Crystal & Symmetry & Case & Method & Remark & Formation energy [eV per atom] \\
\hline
CaTiCl$_6$ (calcium titanium chloride) & #166 & - & PET-MAD-S 1.6 (machine-learned potential) & - & -2.12 \\
In$_3$PAs$_2$ & #44 & - & LDA & doubtful: it includes the strain energy of another functional's geometry & -0.21 \\
P2Se3S & Cm & - & r2SCAN+D3(BJ) & - & 0.02 \\
Mg-Pt-Ga compound MgPt$_2$Ga & #225 & - & PET-OMat-S (machine-learned potential) & - & -0.70 \\
HgSnBi2 & I-42d & - & PET-OMAD-S (machine-learned potential) & - & 0.14 \\
Mn-Fe-Ga compound Mn$_2$Fe$_5$Ga & #139 & - & optB88-vdW & doubtful: it includes the strain energy of another functional's geometry & 0.01 \\
V$_3$S$_2$Te$_4$ & #156 & - & r2SCAN+rVV10 & doubtful & -0.56 \\
L12 PtNi$_3$ & - & magnetic ordering: ferromagnetic & PBEsol & - & -0.06 \\
FePdSe$_4$ (iron palladium selenide) & #148 & - & r2SCAN & - & -0.22 \\
TlAgCdS$_2$ (thallium silver cadmium sulfide) & #13 & - & r2SCAN & - & -0.44 \\
MgBeZn$_2$S$_4$ (magnesium beryllium zinc sulfide) & #121 & - & PBEsol & - & -1.03 \\
MgTl$_2$SiTeSe$_3$ & #8 & - & PBEsol & - & -0.55 \\
V4Mo3Ir & P4/mmm & - & LDA & - & -0.21 \\
Cs$_4$CrTe$_4$ (cesium chromium telluride) & #121 & - & MS2 & doubtful: it includes the strain energy of another functional's geometry & -0.83 \\
NiFeSb$_2$O$_8$ & #65 & - & r2SCAN-L & doubtful: it includes the strain energy of another functional's geometry & -1.37 \\
Zr$_4$Co$_7$Ge$_6$ (zirconium cobalt germanide) & #229 & - & PBEsol & - & -0.67 \\